Simulation summary

monoclinic HfO2, point defect O_i, q = -2, point group C1
functional: HSE06 at r2SCAN's lattice
mean distance from O to 2 Hf neighbours (for the defect's O): 2.088 Å

ZnGaInO4 (P2/m, no. 10), (F_O + Li_Zn) complex, Ga and Zn ordered in rows, charge +1, spin 1/2, on the O site with 3 In and 1 Zn at a mean 2.12 Å, about Cs symmetry, nucleus: In with 6 O at 2.14 to 2.24 Å, 4.58 Å from the atom with the most spin, mean of 2 alike
functional: PBEsol on HSE06 geometries
net spin on the atom (in its Voronoi cell): 0.000 electrons

bare molybdenum(110), reaction [O]* + Ru(tmm)(CO)3 → [O]Ru(tmm)(CO)2* + CO (Ru(tmm)(CO)3 = tricarbonyl(trimethylenemethane)ruthenium) at a full inhibitor layer of acetic acid (bound by AcOH → C2H3O* + O* + ½ H2; 3.9 per nm²), less one molecule per cell,, A = 1.54 nm², P = 10 Pa
functional: transition-state theory on rev-vdW-DF2//r2SCAN+rVV10
remark: not checked against measurements; from a constrained structure, not a true saddle; the product can fall back, so it assumes a further step that takes 1 s; the top may be a constrained point on the way into the layer; with estimated vibrations
log10 of the net rate per site in s⁻¹, ignoring competing reactions (150 °C): -4.2
log10 of the net rate per site in s⁻¹, ignoring competing reactions (250 °C): -6.0
log10 of the net rate per site in s⁻¹, ignoring competing reactions (350 °C): -6.1

the second transition state in the aqueous cleavage of the B-O bond of BF2-OSi(OH)3 (a cluster model of borosilicate glass) by H3PO4, 3 further explicit waters, etchant at 1 mol/L, associative path; at this point: 2 H transfers
functional: B3LYP-D4/C-PCM
B-O distance (bond to the leaving group): 1.504 Å
magnitude of the imaginary frequency: 493 cm-1

amorphous Si3N4 with 4.3 NH2 and 4.3 NH per nm², reaction N-[C3H7Cl2Si]* + MoCl5 → N-MoCl4* + [C3H7Cl2Si]Cl at a full inhibitor layer of trichloro(propyl)silane (bound by Si(nPr)Cl3 + H* → SiC3H7Cl2* + HCl; 2.6 per nm²), 1.16 nm² cell
functional: optB88-vdW//r2SCAN+rVV10
remark: not checked against measurements; from a constrained structure, not a true saddle; its edge-sharing tetrahedra may be unusually reactive; one patch of a glass that a learned potential made; the slab has a lower form
transition-state energy (relative to the separated reactants): 2.97 eV
activation barrier (from the adsorbed state): 3.93 eV

gaseous CF2=CH, name: 2,2-difluorovinyl radical
functional: binary-encounter-Bethe (BEB) theory on Hartree-Fock orbitals with an ωB97M-V threshold
remark: not checked against measurements
electron energy at the peak of the ionization cross section: 103 eV

supported Au_6 cluster on a graphene sheet, before reaction with the surface
functional: PBEsol
remark: the same calculation in r2SCAN+rVV10 missed its lab check
energy of the heaped or upright form less the flat-lying form: -0.13 eV

the reaction SiH3Cl* → SiH3* + Cl* on Si-terminated tetragonal MoSi2(112) precovered with 12.1 O per nm², 1.24 nm² cell
functional: rev-vdW-DF2
remark: this method missed its lab check on clean surfaces' barriers; the layer has a lower arrangement that the search missed; the surface itself rearranges; may include a further rebuilding of the surface
energy of the transition state relative to the gas-phase reactant: 0.69 eV